Computed values

Pd8GaGe2(001) surface (space group Immm), 5.8 Å film by r2SCAN+SOC (remark: doubtful: it includes the strain energy of another functional's geometry) → surface energy 1.40 J/m²
bcc elemental tantalum(001) surface, 11.5 Å film by PET-OMAD-S (machine-learned potential) → surface energy 2.77 J/m² [experiment: Ta (bcc, Im-3m): mean surface energy = 2.8 J/m²]
Fe2Pd8Au(100) surface (space group C2/m), 13.2 Å film by HSE12 (remark: doubtful: it includes the strain energy of another functional's geometry) → surface energy 1.69 J/m²
BaCa(100) surface (space group P4/nmm), 9.3 Å film by HISS (remark: doubtful: it includes the strain energy of another functional's geometry) → surface energy 0.38 J/m²